Calculated properties

MgCNi3 (Pm-3m), under biaxial strain of -2% in the (001) plane; MACE-MPA-0 (machine-learned potential); V/N: 10.8 A^3/atom
zinc-blende indium phosphide, under biaxial strain of -0.75% in the (001) plane; GFN1-xTB (tight binding); strain energy Es: 0.721 meV per atom; mean in-plane stress σ∥ (positive = tensile): -0.584 GPa